Computed values

We ran HSE06 with r2SCAN's spin-orbit shift on a bilayer with ZrNI on top of PtO2 (remark: unreliable, as it has next to no gap) and found that its theoretical E_g(bottom layer) is 3.43 eV and its theoretical E_g(top layer) is 1.17 eV.
When a Cu (110) contact to ML MoTe2 is calculated with r2SCAN+rVV10 with HSE06 band edges (remark: this method failed a lab check: a barrier's change between two contacts, against spectra), the n-type Schottky barrier height is 0.492 eV and the p-type Schottky barrier height is 0.884 eV.
When rhombohedral GeTe (11-20) with a MoP2 (111) overlayer is calculated with r2SCAN+rVV10 with HSE06 band edges (remark: this method failed a lab check: a barrier's change between two metals on one substrate), the n-type Schottky barrier height is 0.482 eV.
When the K0.5Ag0.5TaO3/AgTaO3 heterojunction (substrate: AgTaO3(001)) is calculated with a dielectric-dependent hybrid with spin–orbit coupling (remark: this method failed a lab check: barrier for electrons), the CBO (second layer relative to the first layer) is 0.107 eV.